Computed values

Task: estimate the DFT-PBEsol result for Ti2Pd2InSb (No. 40) (external pressure of 2.5 GPa).
Answer: calculated bandgap 0.46 eV

Q: What does DFT-HSE06 give for UPtGa5 (No. 123) (remark: doubtful: the cells may be in different spin or electronic states, so their differences needn't come from the stated change)?
A: The cell volume per atom is 18.5 Å³ per atom.